ordered W0.75Mo0.25O3 [I4mm, No. 107], ε_biax = -0.75% in the (100) plane
functional: PBEsol
remark: doubtful
electron effective mass m*: 0.23 m0

SnBaO2S [P4/mmm, No. 123]
functional: r2SCAN
average volume per atom: 18 A^3/atom